First-principles data

Ag2 Au5 Ni1 [I4/mmm]
functional: DFT-PBEsol
ρ_calc: 16.28 g/cm^3
nearest-neighbor distance averaged over all atoms: 2.795 Å
cell length a: 3.993 Å
unit-cell edge length c: 16.11 Å
average nearest-neighbor distance at the 12-coordinate Ni site: 2.798 Å

Mg2 O1 Sc6 [Fm-3m], (110) in-plane biaxial strain of -4.5%
functional: DFT-r2SCAN
ρ_calc: 3.153 g/cm^3
nearest-neighbor distance averaged over all atoms: 2.389 Å
shortest bond length from Mg to its first coordination sphere: 3.071 Å
longest Mg bond length in the first coordination shell: 3.300 Å
lattice strain perpendicular to the (110) planes: 2.604 %